[DFT (PBE)] B2 AlCo (Pm-3m, #221): volume = 11.6 Å³/atom